First-principles data

H2O adsorbate on a bare m-HfO2(001) slab, coverage 0.95 per nm², reacted: split into OH (on Hf) and H (on O), 1 O-H bond opened by r2SCAN+rVV10 (remark: the surface is metastable, as it has a lower form; other products may be lower) → reactive chemisorption energy, gas-phase reference (negative = exothermic) -2.58 eV
SiMe3(NEt2) adsorbed on amorphous SiO2 with 4.1 OH per nm², coverage 0.69 per nm², reacted: SiC7H20N (with H from the surface, unbound) by r2SCAN+rVV10 (remark: this method missed its lab check; one small patch, and a learned potential made the glass; the surface is metastable, as it has a lower form; other products may be lower) → reactive chemisorption energy, gas-phase reference (negative = exothermic) -1.08 eV
Hf(NEtMe)4 adsorbed on Si(100)-(2×1), with one OH and one H on each dimer, and every OH on the same side of the row, coverage 0.42 per nm², reacted: HfC12H33N4 (with H from the surface, on O) by RPBE-D3//r2SCAN+rVV10 (remark: not checked against measurements; other products may be lower) → reactive chemisorption energy, gas-phase reference (negative = exothermic) -2.23 eV
HI on bare CoSi2(111) terminated by a Si-Co-Si trilayer, coverage 0.91 per nm², reacted: split into I (on Co and Si) and H (on Co), 1 I-H bond opened by rev-vdW-DF2 (remark: not checked against measurements; other products may be lower) → reactive chemisorption energy, gas-phase reference (negative = exothermic) -1.91 eV
BuPO3H2 adsorbed on bare W(110), coverage 0.67 per nm², reacted: split into C4H10PO2 (on W) and OH (on W), 1 P-O bond opened by rev-vdW-DF2 (remark: the same calculation in r2SCAN+rVV10 missed its lab check; other products may be lower) → reactive chemisorption energy, gas-phase reference (negative = exothermic) -3.49 eV
adsorbed SiH2I2 on amorphous InGaZnO4 at an OH coverage of 6.9 groups per nm², coverage 0.86 per nm², reacted: split into SiH2 (on O), I (on Zn) and I (on In), 2 I-Si bonds opened by RPBE-D3//r2SCAN+rVV10 (remark: not checked against measurements; one small patch, and a learned potential made the glass; the surface is metastable, as it has a lower form; other products may be lower) → reactive chemisorption energy, gas-phase reference (negative = exothermic) -3.37 eV
AlMe2Cl adsorbed on fluorinated wurtzite ZnO(0001), with 5.6 bridging F per nm², coverage 0.92 per nm², reacted: split into AlC2H6 (on F and Zn) and Cl (on Zn), 1 Al-Cl bond opened by rev-vdW-DF2//r2SCAN+rVV10 (remark: not checked against measurements; the slab has an unscreened polarization field; counts from the monomer, though the vapour can be largely dimers; other products may be lower) → reactive chemisorption energy, gas-phase reference (negative = exothermic) -3.11 eV
acetone adsorbed on Co(0001), with a full layer of H in fcc hollows, coverage 1.19 per nm², reacted: C3H7O (with H from the surface, on Co) by r2SCAN+rVV10 (remark: not checked against measurements; other products may be lower) → reactive chemisorption energy, gas-phase reference (negative = exothermic) -1.03 eV